DFT results

formula  system  functional  remark  DOS at the Fermi level in cation layer 7 [per eV per cation]  DOS at the Fermi level in cation layer 8 [per eV per cation]
a shorted capacitor of wurtzite AlN (0001) between Pt(111) electrodes  8 cation planes thick, fcc Pt strained to fit the film, single domain, with 1/3 O added for each outermost cation at its top interface, polarized away from the top interface, planes counted from the interface that the polarization points away from  r²SCAN+rVV10  not checked against measurements; an electrode reconstructed; an interface reacted  0.0027  0.0048